Computed values

Compound, Symmetry, Method, D(EF) [per eV per atom]
MnNi12Ga3, P4/mmm, DFT (r2SCAN), 0.54
Sn6Ir4Hf, "I-42m, #121", DFT (r2SCAN), 0.33